Calculations on H interstitial in an amorphous Sn-Zn mixed oxide (Sn:Zn = 1:2 by moles of metal) (hydroxyl O bridging two Zn at 2.07 and 2.27 Å and one Sn at 2.17 Å, 1.96 Å between H and the next-closest O, defect in the +1 state) with r2SCAN (remark: a learned potential made the glass; this method's wavenumbers just missed their lab check) yield an O-H stretching vibration wavenumber without anharmonic correction of 3443 cm-1, a d(O–H) of 0.982 Å and a net Bader charge of H of 0.61 e.
Calculations on interstitial H in amorphous In-Hf-Zn oxide (In:Hf:Zn = 3:1:2) (charge -1, as a hydroxyl whose O is bonded to Zn at 2.13 Å, In at 2.17 Å, In at 2.21 Å, with the next O 2.45 Å from H) with r2SCAN (remark: a learned potential made the glass; this method's wavenumbers just missed their lab check) yield an O-H stretching vibration wavenumber without anharmonic correction of 3449 cm-1, a d(O–H) of 0.975 Å and a net Bader charge of H of 0.50 e.
With r2SCAN, we obtain for the H_i defect in amorphous In-Ga-Sn-Zn oxide (In:Ga:Sn:Zn = 2:1:1:2) (charge state q = -1, hydroxyl with r(O–Sn) = 2.13 Å, r(O–In) = 2.24, 2.57 Å and r(H···O) = 1.67 Å to the next O) (remark: a learned potential made the glass; this method's wavenumbers just missed their lab check) an O-H stretching vibration wavenumber without anharmonic correction of 2943 cm-1, a d(O–H) of 1.004 Å and a net Bader charge of H of 0.61 e.
With r2SCAN, we obtain for H interstitial in an amorphous Sn-Zn mixed oxide (Sn:Zn = 1:1 by moles of metal) (charge state -1, H forms a hydroxyl on an O with two Zn neighbours (1.99, 2.06 Å) and one Sn (2.30 Å), nearest other O 1.71 Å from H) (remark: a learned potential made the glass; this method's wavenumbers just missed their lab check) an O-H stretching vibration wavenumber without anharmonic correction of 3241 cm-1, a d(O–H) of 0.987 Å and a net Bader charge of H of 0.60 e.